## Y3Si (yttrium silicide), thin (010)-oriented layer, about 14 Å thick, with scandium in place of the outermost yttrium
BEEF-vdW results
work function φ: 3.21 eV

## LiMgPdSn intermetallic in F-43m, (1 1 0)-oriented surface, 9.1 Å thick layer
PBEsol results
work function φ: 3.67 eV